Task: estimate the r2SCAN+rVV10 result for a substrate-free ultrathin film of anatase-type TiO2 (parent space group I41/amd, (110) orientation, 12 cation layers) (1 HF adsorbed on each surface per 25 Å² cell) (remark: not checked against measurements).
Answer: average bond distance of surface fluorine coordinated by 1 cation 1.76 Å, average partial charge (Bader) on surface F attached to 1 cation -0.61 e, average metal–oxygen bond distance for surface O bonded to 2 cations 1.85 Å, average net atomic charge (Bader) of surface oxygen with 2 cation neighbors -1.10 e, average metal–oxygen bond distance for surface O bonded to 3 cations 1.95 Å and average net atomic charge (Bader) of surface oxygen with 3 cation neighbors -1.18 e